Calculated properties

MgZn<sub>5</sub>S<sub>2</sub>Se<sub>2</sub>Te<sub>2</sub> (space group P1) was studied in r2SCAN+D4, where its volume equals 24 Å³ per atom.
GaAlNAs (space group R3m) was studied in MS-B86bl, where its volume equals 16 Å³ per atom.